DFT results

| Formula | Space group | System | Functional | Remark | Result |
|---|---|---|---|---|---|
| Ti2NbSn | P4/mmm | - | r²SCAN | - | lattice constant a 4.434 Å; c 3.632 Å |
| Hf2TiMo9 | Immm | - | PET-MAD-S 1.6 (machine-learned potential) | - | heat of formation -0.1 eV/atom |
| perovskite lanthanum scandate | - | Se at the O position (4-fold site), 1 in 24 | HSE06 | - | lattice constant a 5.755 Å; b lattice parameter 8.394 Å; c 5.716 Å; average bond length at the dopant site (4 nearest neighbors) 2.672 Å; change in cell volume per atom 4.215 % |
| NaO | P63/mmc | (11-20) surface, 9.2 Å film | r²SCAN+D4 | - | computed smallest direct gap 2.149 eV |
| Ba3CaTeSe3 | Amm2 | - | HSE06 | - | heat of formation -2.2 eV/atom |
| ScAlTiO5 | Cmc2_1 | - | HSE06 | - | lattice constant a 3.754 Å; b lattice parameter 9.835 Å; c 9.747 Å |
| TaV2SnS8 | P2/m | - | rev-vdW-DF2 | - | heat of formation -0.9 eV/atom |
| Hf2SeTe3 | Pm | nanosheet, 1 layer | HISS | doubtful | computed smallest direct gap 0.586 eV |
| Ir6Al2B | Fm-3m | (111) surface, 18.1 Å film | rMS-RPBEl | - | WF 5.3 eV |
| arsenic triselenide (As2Se3) | C2/m | Ti at the As position (6-fold site), 8.33% Ti | r²SCAN+rVV10 | - | lattice constant a 13.64 Å; b lattice parameter 3.787 Å; c 9.433 Å; average bond length at the dopant site (6 nearest neighbors) 2.588 Å; change in cell volume per atom 0.646 % |
| Al2CS | I-42d | (110)-oriented surface, 5.3 Å film | HSE06 | - | EA 3.9 eV |
| barium (Ba) | - | slab model of the (0001) surface, about 14 Å thick, with Eu for the outermost Ba | HSE06 | - | computed VBM–CBM gap 0.0 eV |
| manganese hexafluorotitanate (MnTiF6) | Fm-3m | neutral Ti monovacancy, 32-atom cell | r²SCAN+rVV10 | - | computed maximum gap around the Fermi energy 2.151 eV; computed highest occupied to lowest unoccupied eigenvalue gap 0.000 eV |
| In2Al | Fddd | neutral Al interstitial, 36-atom cell, In-rich | HSE06 | doubtful: it includes the strain energy of another functional's geometry | ΔEf 0.2 eV |
| BaSrCa2Pt | P2/m | La at the Ca position, 1 in 12 | PBEsol | - | mean density of states in a window of roughly ±0.4 eV centred on EF 0.847 states/eV per atom |
| ScPtGa | P31m | Hg at the Ga position, 1 in 9 | SevenNet-0 (machine-learned potential) | - | substitution energy 1.0 eV |